| crystal | symmetry | case | method | remark | mean atomic volume [Å^3/atom] |
|---|---|---|---|---|---|
| AlGaS2Se | Cmc21 | - | PET-OMat-S+D3(BJ) (machine-learned potential) | - | 20.4 |
| C4Te6 | P2_1/c | - | HSE06+D3(BJ) | doubtful: it relaxed to a cell whose proportions differ from the given one's by over 8% | 24.6 |
| ordered Ta0.75Nb0.25Ru | I4/mmm | -1.6% axial strain in the [110] direction | PET-MAD-S 1.6 (machine-learned potential) | - | 15.7 |
| BaMoPO6 | P-31c | - | PET-OMat-S (machine-learned potential) | - | 14.2 |